First-principles data

interstitial O at the Al₃Sc(111)/Ti(0001) coincidence interface, energetically preferred interstitial position, 0.87 nm² per solute atom, surface-cell ratio 1:4, rotation angle 0°, -1.6% and -1.6% strain applied to Ti by r²SCAN (remark: not checked against measurements; an idealized interface, with no sites tried inside the Ti) => energy of the segregated solute minus that of the solute at an interstitial site in bulk Al₃Sc -1.56 eV
electron-induced loss of a singly charged oxygen cation from gas-phase TeO₂Cl leaving neutral TeOCl and 2 free electrons by B2GP-PLYP-D3(BJ)//ωB97X-D3(BJ) (remark: not checked against measurements) => minimum energy thermochemically required for the reaction at 0 K 15.88 eV
α-cristobalite SiO₂(101) with single silanols (one OH per surface Si) at 4.9 per nm², reaction Hf-O-H* + Zr(NMe2)4 → Hf-O-Zr(NMe2)3* + HNMe2 (next cycle's ligand exchange; following O-H* + HfCl4 → O-HfCl3* + HCl and then O-HfCl3* + H2O → O-HfCl2(OH)* + HCl and then O-HfCl2(OH)* + H2O → O-HfCl(OH)2* + HCl and then O-HfCl(OH)2* + H2O → O-Hf(OH)3* + HCl; the grafted Hf is bonded to one O and one OH of the surface), slab model with a 1.63 nm² lateral cell by ωB97M-V//r²SCAN+rVV10 (remark: not checked against measurements) => ΔE_ads before reaction (negative if bound) -2.31 eV, reaction energy after desorption of the gaseous product, relative to the separated reactants -1.63 eV, reaction energy ΔE, separated reactants → separated products, at the most favorable site found -1.74 eV, ΔE_rxn from the separated reactants to the adsorbed products, prior to desorption -3.07 eV, desorption energy of the volatile product 1.44 eV
wurtzite ZnO with Mg on 33.3% of the cation sites, (0001) film at 0% biaxial strain, one quasi-random Zn32Mg16O48 cell, uniform polarization reversal through the layered hexagonal structure by r²SCAN (remark: not checked against measurements) => energy barrier for polarization reversal 204.1 meV per formula unit, reaction energy of polarization switching, E_final − E_initial, without dopant rearrangement -0.1 meV per formula unit
gaseous BiO, name: bismuth monoxide by ωB97X-D3(BJ) => Bi–O distance 1.887 Å
dissociative electron capture by gaseous SiH₃(SH) to form the SiH₃⁻ anion and neutral SH by B2GP-PLYP-D3(BJ)//ωB97X-D3(BJ) (remark: not checked against measurements) => minimum energy thermochemically required for the reaction at 0 K 2.41 eV
H-capped (001) face of silicon with 2×1 periodicity, band of the Si-H stretch of SiH2 bonded to two Si (the higher in wavenumber of 2 such; one mode per cell) at the reacting site before the step H* + H* → H2(g) (with both atoms from the first of two neighbouring top atoms that aren't dimerised (SiH-H and GeH-H); each site atom also has an outer H), computational cell 2.4 nm² in area by GGA-PBEsol => d_avg of the bonds involved in the stretching mode 1.502 Å
bare Ir(111) slab, Se atom (bonded to 3 Ir of the surface) of reacted H2Se (split into Se (on Ir) and 2 × H (on Ir)), surface coverage 0.98 nm⁻² by r²SCAN on r²SCAN+rVV10 geometries (remark: other products may be lower) => Se Bader charge (ground state) -0.02 e, final-state Bader charge of Se, including the core-hole charge -0.12 e, change in adsorbate Bader electron population from the ground state to the core-hole state (overestimates electron transfer) 1.10
gas-phase dissociation BMe(OH2)⁺ → BMe⁺ + H2O by ωB97M-V//ωB97X-D3(BJ) (remark: not checked against measurements) => 0 K dissociation energy 2.46 eV
Si nitride Si-N bond cleavage by OH⁻ (Si(OH)₃-NHSiF₃ cluster, aqueous phase), microsolvated by 3 extra waters, 1 mol/L etchant, associative route by LC-ωPBE-D3(BJ)/SMD//B3LYP-D4 (remark: this method missed its lab check; a lower path may exist; ωB97M-V's Si-N barriers are far below those from measured etch rates) => activation free energy at 25 °C (largest rise from the reactants or any earlier minimum) 83.9 kJ/mol, log10 of the pseudo-first-order Eyring rate constant per bond in s⁻¹ at 25 °C and 1 mol/L etchant -1.9
aluminum oxide in R3̄c, corundum phase, under uniaxial tensile stress in the [101̄0] direction by r²SCAN => energy relative to the unstrained structure at 1% tensile strain 1.1 meV/atom, energy relative to the unstrained structure at 2.5% tensile strain 6.8 meV/atom, energy relative to the unstrained structure at 5% tensile strain 25.7 meV/atom, energy relative to the unstrained structure at 7.5% tensile strain 54.2 meV/atom, energy relative to the unstrained structure at 8.8% tensile strain 71.2 meV/atom, energy relative to the unstrained structure at 10% tensile strain 89.4 meV/atom
gas-phase reaction Zr(NiPr2)(OMe)3 → Zr(NHiPr)(OMe)3 + propene by r²SCAN-D4//PBE0-D3(BJ) (remark: not checked against measurements) => ΔH‡ (298 K), one step 259.9 kJ/mol